Computed values

DFT (r2SCAN) run on Σ11 (77-1)/(-5-57)[1-10] asymmetric tilt grain boundary in diamond-cubic C (remark: from thin grains and few k-points, so it can be tenths of an eV off; the two grains' band edges are offset, which narrows the gap; a lower structure may exist) finished: calculated band-gap energy = 4.26 eV
r²SCAN+rVV10 run on SiMe4 adsorbed on bare Si0.5Ge0.5(100), with buckled dimers (p(2×2)), coverage 0.82 per nm², intact (remark: one random arrangement of the alloy) finished: surface distortion energy = 0.01 eV, E_def(adsorbate) = 0.02 eV, interaction term of the adsorption energy, with adsorbate and surface in their deformed geometries = -0.51 eV, adsorption energy contribution from nonlocal vdW correlation = -0.30 eV
PBE0-D3(BJ) on r²SCAN+rVV10 geometries run on densified vitreous SiO2, one NO molecule, at one cell's lowest site, centred 2.51 Å from the nearest atom of the undisturbed glass, closest contact N to O 2.57 Å (remark: not checked against measurements; the glass is a bond-switching model; the search can miss sites where the gas takes an electron or reacts) finished: E(host + dissolved gas) − E(host) − E(free gas) = 0.19 eV
HSE06 on r²SCAN geometries run on Ge (Fd-3m), Sn on Ge's site at the 30° Shockley partial, Burgers vector 1/6⟨112⟩, line along ⟨110⟩, glide plane (111), core structure: glide set, with its core atoms paired along the line, one defect per 16.1 Å of line (remark: not checked against measurements; an electronic state is unsure) finished: stable q (core site, EF − EV = Eg/2) = 0.00 e, thermodynamically stable defect charge state in bulk, midgap Fermi level = 0.00 e
DFT (PBEsol) run on wurtzite AlN with Zn on 16.7% of the cation sites and Ti on 16.7% of the cation sites, (0001) film at 0% biaxial strain, one quasi-random Al32Zn8Ti8N48 cell, single domain (remark: not checked against measurements) finished: stiffness tensor element c11 = 319 GPa, stiffness tensor element c12 = 140 GPa, stiffness tensor element c13 = 121 GPa, stiffness tensor element c33 = 274 GPa, stiffness tensor element c44 = 88 GPa
r²SCAN+rVV10 run on bare (100)-oriented silicon surface with asymmetric dimers in a primitive (2×2) pattern, surface Si atom (bonded to 3 Si, and to Cl of the adsorbate; 0.3 Å below the adsorbate-free surface's top heavy atom) beside reacted ClF3 (split into Cl (on Si) and 3 × F (on Si)), coverage 0.85 per nm² (remark: other products may be lower) finished: length of the shortest silicon–silicon bond = 2.35 angstrom, longest Si-Si bond distance = 2.41 angstrom, Si–Cl bond length to the adsorbate = 2.07 angstrom
rev-vdW-DF2 run on the reaction CH2C(CH2)O* + O* → CH2C(CH)O* + OH* on Cu(111) (remark: not checked against measurements) finished: ΔE of reaction with adsorbates at infinite separation = 0.49 eV
ωB97M-V//ωB97X-D3(BJ) run on gas-phase silylation Ir(acac)(CO)2 + SiHCl3 → Ir(SiCl3)(CO)2 + Hacac, Hacac: acetylacetone (enol), acac: acetylacetonate (remark: not checked against measurements) finished: singlet TS enthalpy at 298 K with respect to the isolated reactants (step 1 of 2) = 52.6 kJ mol⁻¹
hybrid DFT (HSE06) run on cation-codoped polar orthorhombic Hf0.5Zr0.5O2 containing Lu (12.5% of cation sites) and Ta (12.5% of cation sites), stress-free, one quasi-random Hf12Zr12Lu4Ta4O64 cell (remark: not checked against measurements) finished: Hill-averaged bulk modulus = 198 GPa, G_VRH = 107 GPa
RPBE//rev-vdW-DF2 run on splitting of surface-bound SiH3N(C(CH3)(NCH3))(CH3) into surface-bound SiH2N(C(CH3)(NCH3))(CH3) and one H adatom on the CoSi2(111) slab terminated by silicon (remark: the saddle is mainly another motion than the bond's breaking) finished: transition-state energy referenced to the vapour-phase reactant = 0.84 eV
harmonic transition-state theory on optB88-vdW//rev-vdW-DF2 run on SiOCH3(ads) → CH3O(ads) + Si(ads) on Si-terminated TaSi2(10-12) (remark: the same calculation in rev-vdW-DF2 missed its lab check on barriers) finished: log10(kf/s⁻¹) at 200 °C = 3.5, log10(kf/s⁻¹) at 300 °C = 5.0, log10(kf/s⁻¹) at 400 °C = 6.0, lg(k_rev/s⁻¹) at 300 °C, site-normalised, unit coverages = 3.6
HSE06 + transition-state theory with r²SCAN prefactors run on interstitial H in amorphous InGaZnO4 of low density (5.24 g/cm³), 168-atom sample no. 6 (remark: a learned potential made the glass; the activation energy is too high, to judge by measurements) finished: log10 D (cm²/s) at 100 °C, EF at the CBM, with trapping in charge state -1 = -20.9, log10 D (cm²/s) at 200 °C, EF at the CBM, with trapping in charge state -1 = -16.8, log10 D (cm²/s) at 300 °C, EF at the CBM, with trapping in charge state -1 = -14.1, log10 D (cm²/s) at 400 °C, EF at the CBM, with trapping in charge state -1 = -12.3
LAK on r²SCAN geometries run on non-crystalline In–Ga–Zn oxide with [In]:[Ga]:[Zn] = 5:1:6, O atom (bonded to 4 In; 3.40 Å from the defect) at an O vacancy holding one H (charge -1; as H on metal; the missing O was bonded to 4 In; nearest metals In at 1.7 Å, In at 2.2 Å, In at 2.3 Å, In at 2.6 Å and In at 3.7 Å) (remark: such values missed their lab check; a learned potential made the glass; it may ionize in a larger cell; metals trap two of the electrons, and in HSE06 such forms are almost never as stable as charge +1) finished: ¹⁷O quadrupolar coupling constant C_Q = -1.27 MHz
DFT (PBEsol) run on clean AlAs(110), band of the bend of AsH bonded to Al and C (the higher in wavenumber of 2 such; one mode per cell) at the reacting site after the step AsH2C(CH3)3(g) → AsHC(CH3)3* + H* (at two bonded surface atoms (bare Al and bare As)), 1.4 nm² cell (remark: the product may have lower forms) finished: harm. freq. = 692 cm-1
ωB97M-V//ωB97X-D3(BJ) run on gas-phase dissociative electron attachment e⁻ + Mn(MeCp)(CO) → Mn(CO)⁻ + MeCp (remark: not checked against measurements; spin-contaminated) finished: 0 K thermochemical threshold energy = 2.58 eV
DFT (PBEsol) run on Ge-doped rocksalt Al0.75Sc0.25N with Ge on 6.25% of cation sites and charge-compensating cation vacancies on 2.08%, stress-free, one quasi-random Al32Sc12Ge3N48 cell (remark: not checked against measurements) finished: a = 4.180 angstrom